We ran PBEsol on polar orthorhombic (Pca21) ZrO2 with Ga on 12.5% of the cation sites and Ta on 12.5% of the cation sites (stress-free, one quasi-random Zr24Ga4Ta4O64 cell) (remark: linear only in small fields) and found that its mean strain-clamped static permittivity, electronic plus ionic is 30.2, its ε11^S (static, a = long axis) is 21.8, its strain-clamped static dielectric constant εbb is 32.9 and its εc at fixed strain (static, polar axis) is 36.0.
When the oxygen interstitial paired with a monovacancy (O_i–V_Si) in diamond cubic Si (charge +1, spin 1/2, about C2v symmetry, nucleus: Si with 4 Si at 2.36 Å, 5.74 Å from the atom with the most spin, mean of 4 alike) is calculated with r2SCAN on HSE06 geometries (remark: the isotropic part lacks core polarization), the ²⁹Si a_iso is -13.0 MHz and the ²⁹Si dipolar hyperfine coupling T (A∥ = a_iso + 2T) is -1.67 MHz.
We ran PBEsol on polar orthorhombic (Pca21) HfO2 with Sr on 3.12% of the cation sites and compensating vacancies on 1.56% of the O sites (single-domain (111) epitaxial film at -3% in-plane biaxial strain, single Hf31SrO63 SQS, 1 ∥ long axis, 3 ∥ polarization defined relative to the fluorite phase) (remark: not checked against measurements) and found that its effective thin-film piezoelectric coefficient d33,f (substrate-clamped, along the surface normal) is -4.47 pm/V.
When the hydrogen interstitial paired with the hydrogen interstitial (H_i–H_i) in 2H-AlN (most stable configuration of each charge state) is calculated with DD-r2SCAN (remark: not checked against measurements), the lowest principal elastic dipole moment at charge 0 (positive sign: defect expands the lattice) is 6.0 eV, the second-largest principal component of the elastic dipole tensor for charge state 0 (positive if the defect expands the lattice) is 6.0 eV and the largest principal value of the elastic dipole tensor in charge state 0 (positive for lattice expansion) is 6.6 eV.
When the gas-phase dissociative ionization e⁻ + ZrCl3(NHtBu) → ZrCl2(NHtBu)⁺ (rearranged) + Cl + 2 e⁻ is calculated with ωB97M-V//ωB97X-D3(BJ) (remark: not checked against measurements), the 0 K thermochemical limit for the reaction is 11.61 eV.
When the gas-phase reaction AlH2I → AlH2 + I is calculated with CCSD(T)//PBE0-D3(BJ) (remark: not checked against measurements), the 298 K enthalpy of reaction is 351.8 kJ/mol.
When an isolated pair of neutral Ca and Tl atoms (lowest electronic state found, relative to the separate atoms) is calculated with scalar-relativistic PBE0 (remark: not checked against measurements), the interaction energy ΔE_int at 0.7 Å is 735.5 eV, the interaction energy ΔE_int at 0.8 Å is 443.9 eV and the interaction energy ΔE_int at 0.9 Å is 279.4 eV.
When the protolysis of C4H5O5⁻ in water (C4H5O5⁻ ⇌ C4H4O5²⁻ + H⁺) (ligand, in any protonation state: L-malate) is calculated with ωB97M-V/SMD//B3LYP-D4 with no outer waters and a literature proton hydration energy (remark: this method missed its lab check; the method's mean absolute error on like measurements is 3.0 log units), the ionisation constant pKa at 25 °C is 9.0 and the ΔrG⦵(25 °C) is 51.3 kJ/mol.
We ran r2SCAN on an In atom (bonded to 5 O; 3.10 Å from the defect) at interstitial H (charge -1; as H on metal; nearest metals In at 1.8 Å, Ga at 2.8 Å, In at 3.1 Å, In at 3.1 Å and Zn at 3.2 Å) in low-density amorphous structure of InGaZnO4 at 4.75 grams per cubic centimetre (remark: not checked against measurements; a learned potential made the glass; usually not the lowest form at this charge; without the cell's charged background, about 0.2 eV higher per unit of positive charge; with the core hole its sign may differ) and found that its initial-state contribution to the In 1s binding energy shift from the average over In atoms in the defect-free film is -0.63 eV and its initial-state ΔBE(In 1s) vs. the same atom without the defect is -0.23 eV.
We ran r2SCAN on an O atom (bonded to 2 In and 2 Zn; 3.83 Å from the defect) at interstitial H (charge -1; as H on metal; nearest metals Zn at 1.7 Å, In at 1.8 Å, In at 3.1 Å, Zn at 3.1 Å and In at 3.3 Å) in amorphous In-Zn-O with In:Zn = 1:1 (remark: such values missed their lab check; a learned potential made the glass; usually not the lowest form at this charge; includes a lasting rearrangement of the glass) and found that its NQCC C_Q for ¹⁷O is 2.60 MHz and its quadrupole asymmetry parameter η is 0.41.
When gaseous HfH (name: hafnium monohydride) is calculated with binary-encounter-Bethe (BEB) theory on Hartree-Fock orbitals with an ωB97M-V threshold (remark: not checked against measurements; its ionization threshold is unsure; Hartree-Fock's electronic state may differ from DFT's), the electron-impact total ionization cross section (TICS) at 50 eV is 7.06 Å², the electron-impact total ionization cross section (TICS) at 70 eV is 6.71 Å², the electron-impact total ionization cross section (TICS) at 100 eV is 6.02 Å², the electron-impact total ionization cross section (TICS) at 200 eV is 4.35 Å², the electron-impact total ionization cross section (TICS) at 500 eV is 2.41 Å² and the electron-impact total ionization cross section (TICS) at 1000 eV is 1.43 Å².
When a regular Si-Si bond with added O near the interface of nitrided SiO2 on Si(001) (d_int = 1.2 Å (in Si, from interface #1)) is calculated with r2SCAN (remark: one site in one model; not checked against measurements), the energy required to remove the O atom to a free neutral atom at fixed defect charge 0 is 7.33 eV, the energy gained on binding a free oxygen atom when the Fermi level lies at the valence band maximum of silicon is 7.33 eV, the binding energy relative to an isolated O atom with the Fermi level at Si midgap (positive = bound) is 7.33 eV and the oxygen binding energy referenced to the free atom for a Fermi level at the silicon conduction band edge (positive when bound) is 7.33 eV.